| formula | symmetry | system | method | formation energy [eV] |
|---|---|---|---|---|
| PtAu15 | P-6m2 | neutral Au vacancy (site 5 of 5), 32-atom cell, Pt-rich | DFT (r2SCAN) | 0.47 |
| Cu2ZnI4 | I-42m | neutral Cu interstitial, 35-atom cell, from the pure elements | DFT (r2SCAN) | 2.13 |